Crystal	Symmetry	System	Theory	Remark	Result
reaction Ir(acac)(CO)* → Ir(CO)* + acac* on Al/Ir-terminated IrAl(110)	-	acac: acetylacetonate	r2SCAN+rVV10//rev-vdW-DF2	this method puts whole depositions too far uphill	reaction energy E_rxn, non-interacting separate adsorbates 0.21 eV
rock-salt TiN	Fm-3m	-	TASK	not checked against measurements	G/A (ballistic) across (001) 1.13 ×10¹⁵ S/m²; G/A (ballistic) across (110) 1.26 ×10¹⁵ S/m²; G/A (ballistic) across (111) 1.32 ×10¹⁵ S/m²; orientation-averaged ballistic conductance per unit area 1.25 ×10¹⁵ S/m²
SnO2 (P42/mnm) with W on 4.17% of the Sn sites (1.1×10²¹ cm⁻³)	-	periodic array of neutral dopants, at the undoped r2SCAN lattice, site symmetry mmm	r²SCAN	not checked against measurements	average bond length around W 1.992 angstrom; shortest distance from W to an atom in its first coordination shell 1.965 angstrom; largest distance from W to a nearest neighbor 2.005 angstrom; off-centre displacement of tungsten 0.00 angstrom; net magnetic moment per dopant 1.25 μ_B; average first-nearest-neighbor (1NN) distance at the host site prior to substitution 2.064 angstrom
monoclinic ZrO2	P21/c	Se on O's site, charge 0, on the O site with 3 Zr at 2.05 to 2.16 Å	r²SCAN	-	Bader partial charge q on one oxygen atom lying 4.1 Å from the defect center -1.35 e; Bader partial charge q on one oxygen atom lying 4.4 Å from the defect center -1.34 e
CNC(CH₃)(O)NC(a) → CNC(CH₃)NC(a) + O(a) on the Ni(111) facet	-	-	rev-vdW-DF2	this method missed its lab check	barrier height from the adsorbed reactant to the transition state 0.15 eV
W–S divacancy in freestanding monolayer 2H-WS₂	-	-	rev-vdW-DF2	not checked against measurements	binding energy E_b (positive if bound) for neutral pair from neutral constituents 1.87 eV
the reaction NCCN* → CCN* + N* on Rh(211)	-	-	rev-vdW-DF2	-	carbon-nitrogen distance in the activated complex (bond being broken) 2.10 angstrom; magnitude of the imaginary frequency at the transition state in the rigid-slab approximation 322 cm-1; Q_ads^TS (Bader, net) -0.97 e; ZPE(TS) − ZPE(reactant state) -0.01 eV
amorphous InGaZnO4 of low density (4.75 g/cm³)	-	O atom (bonded to 1 Ga and 2 Zn; 3.71 Å from the defect) at an O vacancy (charge 0; the missing O was bonded to 1 In, 1 Ga and 1 Zn; nearest metals In at 1.5 Å, Zn at 1.7 Å, Ga at 2.7 Å, Zn at 2.9 Å and Zn at 3.5 Å)	LAK on r2SCAN geometries	such values missed their lab check; a learned potential made the glass; includes a lasting rearrangement of the glass	C_Q (e²qQ/h) of ¹⁷O 4.55 MHz
splitting of CHNH* into co-products CH* and NH* on the (0001) face of cobalt	-	-	r2SCAN+rVV10//rev-vdW-DF2	the same calculation in rev-vdW-DF2 missed its lab check; the saddle has no imaginary mode on a rigid slab	barrier height from the adsorbed reactant to the transition state 1.03 eV
hydroxylated monoclinic HfO₂(1̄11) slab carrying 2.3 terminal OH groups, 2.3 bridging OH groups and 2.3 H₂O molecules per square nanometer of surface	-	surface Hf atom (bonded to 7 O; 2.6 Å below the surface's top heavy atom; one of 9 alike)	PBEsol ΔSCF on r2SCAN+rVV10 geometries	its lab check passed, but had no case like this; less sure for a transition metal in a compound	hafnium 4f7/2 core-electron binding energy shift (ΔCEBE) from the same level in the substrate 0.18 eV
gaseous Rh(NO)	-	name: nitrosylrhodium	ωB97M-V without VV10//ωB97X-D3(BJ)	-	net dipole moment 3.17 D
gadolinium and gallium co-doped monoclinic ZrO₂ (P21/c) on 3.12% and 3.12% of cation sites respectively, with 1.56% of O sites vacant for charge compensation	-	zero external stress, random alloy modelled by one Zr₃₀GdGaO₆₃ SQS	PBEsol	not checked against measurements	smallest pseudocubic lattice constant 5.140 angstrom; length of the middle pseudocubic axis 5.206 angstrom; longest cell edge in the pseudocubic setting 5.307 angstrom